Computed values

- LaRhP (space group #194): DFT (PBEsol) formation energy -1.26 eV atom⁻¹
- AlB2-type MnB2 (space group P6/mmm): BLYP (remark: not the ground state) density of states within about 0.2 eV of the Fermi energy 0.432 states/eV per atom, average Fermi velocity 3.864 10⁵ m/s, spin polarization near the Fermi level 7.06 %, largest atomic spin magnetic moment 1.954 Bohr magnetons [lab value: ordered moment = 2.6 μB (for Mn, 77 K)]
- Ru3Te4 (space group #166), lattice fixed to that of Pt3Te4: r2SCAN+rVV10 average nearest-neighbor distance 2.626 Å, ⟨d⟩ from the Ru site to its 6 NNs 2.617 Å
- Sn2PtS3Se3 (space group #156), under an applied pressure of 4.5 GPa: HSE06+D3 relative volume change -11.38 %
- VSnS2Se2 (space group P-3m1): PBEsol+DMFT maximum dynamically screened moment of a d shell in the paramagnetic state 0.826 Bohr magnetons, maximum instantaneous local moment of a d shell 1.959 Bohr magnetons, quasiparticle mass renormalisation 1.798
- MgY2O4 (space group #64): hybrid DFT (HSE06) mass per unit volume 5.187 g/cm³, average nearest-neighbor distance 2.058 Å, lattice parameter a 5.344 Å, lattice parameter b 11.53 Å, cell parameter along the c axis 5.532 Å, ⟨d⟩ from the Y site to its 4 NNs 2.259 Å
- NaCa2Ga4 (space group #71), biaxially strained by -2.25% in the (100) plane: WC density of states within about 0.2 eV of the Fermi energy 0.538 states/eV per atom
- MnS (space group Fm-3m): hybrid DFT (HSE06) (remark: not the ground state) bulk modulus 86 GPa [lab value: bulk modulus = 72 GPa]
- NbWTi4Si2C8 (space group #6): hybrid DFT (HSE06) formation energy -0.07 eV atom⁻¹
- InAl3P2SbAs (space group #8), biaxially strained by -1% in the (100) plane: DFT (PBEsol) atomic volume 23.8 Å^3/atom
- ZrHfCu (space group P4/mmm): PET-OMat-S (machine-learned potential) ΘD (elastic) 278.1 K
- YGeTaO6 (space group #162): BLYP (remark: doubtful: it includes the strain energy of another functional's geometry) energy per atom referenced to the P-31c atomic arrangement -2.777 meV atom⁻¹